TlIn4I5 (space group C2/m)
functional: DD-r2SCANH
theoretical widest gap near the Fermi level: 2.228 eV
theoretical gap between filled and empty levels: 2.228 eV

In4Se3S (space group Pmm2), Sn(In) (site 4 of 4), site fraction 1/16
functional: HSE06+D3(BJ)
remark: doubtful
theoretical widest gap near the Fermi level: 0.599 eV

Sn2SSe3 (space group P1), Te(Se) (site 5 of 6), site fraction 1/12
functional: RS-DDH
theoretical widest gap near the Fermi level: 1.058 eV
theoretical gap between filled and empty levels: 1.058 eV

rock-salt MgSe (space group Fm-3m), Te substituting for Mg, 1 in 27
functional: LC-ωPBE
theoretical widest gap near the Fermi level: 6.098 eV
theoretical gap between filled and empty levels: 6.098 eV
measured: undoped MgSe (zincblende, F-43m): band gap = 4.0 eV

SiSSe (space group C2/m), As(S), 10% As-doped
functional: optB86b-vdW
remark: doubtful
theoretical widest gap near the Fermi level: 1.502 eV

LiScRhSb (space group F-43m)
functional: DFT-LDA
theoretical widest gap near the Fermi level: 0.907 eV
theoretical gap between filled and empty levels: 0.907 eV

ZnWO4 (space group P2/c), Ga(Zn), site fraction 1/4
functional: hybrid DFT (HSE06)
theoretical widest gap near the Fermi level: 4.210 eV
theoretical gap between filled and empty levels: 0.000 eV

Ba2LaRuO6 (space group R-3)
functional: r2SCAN+D3(BJ)
remark: not the ground state
theoretical widest gap near the Fermi level: 1.018 eV
theoretical gap between filled and empty levels: 1.018 eV